First-principles data

Formula; Space group; Functional; Result
MgFe₂Mo₂O₈Cl₂; C2/m; r²SCAN+U; "energy above the hull (EAH) 17 meV per atom; calculated density 3.48 g/cm3"
calcium silver magnesium fluoride (CaAg₂MgF₆); P2₁/c; r²SCAN shifted to the HSE06 gap; "direct absorption onset at α = 1 μm⁻¹ 5.04 eV; calculated absorption edge offset above E_g 0.75 eV; direct absorption onset at α = 10 μm⁻¹ 7.07 eV; direct optical absorption coefficient α at λ = 589 nm 0.00 per μm; photovoltaic efficiency limit of a 0.5 μm film from direct optical transitions 0.0 %"
CoBr2·6H2O; C2/m; r²SCAN+U+rVV10; "minimum oxygen–hydrogen bond distance d_min 0.97 angstrom; minimum cobalt–oxygen bond distance d_min 2.07 angstrom; minimum hydrogen–bromine bond distance d_min 2.29 angstrom"
thorium protactinium vanadium oxide (ThPaV₂O₈); I4̄; r²SCAN+U; net spin magnetisation including spin-orbit coupling 2.99 μB per formula unit